First-principles data

## (100) orthorhombic Ir3Co surface (Imm2), 5.4 Å thick film
vdW-DF-C09 results
electronic density of states near the Fermi level (within about 0.2 eV): 1.699 states/eV per atom
spin polarisation near the Fermi level: -12.18 %
largest atomic spin magnetic moment: 1.691 Bohr magnetons